TaRhNi2 in Amm2, neutral C interstitial defect, 32-atom cell / N12 / DOS within ~0.4 eV of EF 0.518 states/eV per atom
Nb3CN2 in P21 / r²SCAN / enthalpy of formation -1.09 eV/atom
ordered Ge2.75Si0.25C in Pm / vdW-DF-C09 / calculated gap between the highest occupied and lowest unoccupied levels 0.000 eV
V3Cr3Mn2 in Pmmm, Sn on the Cr site (next to 2 Cr and 6 V), 1 in 12 / PBEsol / energy of substitution 1.48 eV
Ba2As, (100) film, about 10 Å thick / HSE06 / calculated energy band gap 0.00 eV
(001)-oriented Na3LiWO5 surface in P-1, 14.1 Å film / PBEsol / specific surface energy 0.52 J/m²
(101)-oriented Nb4CoAs surface in P4/mcc, 3.9 Å film / r²SCAN / DOS within ~0.2 eV of EF 0.859 states/eV per atom
In5Ga3Te4Se4 in P3m1, As on the Se site (site 2 of 4), 1 in 12 / B3PW91 (remark: doubtful: the moment doesn't fit the electron count, so bands are partly filled on this k-mesh) / total magnetic moment per cell 0.500 μB / highest spin magnetic moment among all atomic sites 0.130 μB